DFT results

Compound & Space group & Theory & Total magnetic moment per atom [μB per atom] \\
\hline
EuAgBi & P6$_3$mc & r2SCAN meta-GGA & 2.3 \\
Li$_7$Si$_3$ & C2/m & DFT (PBE) & 0.0 \\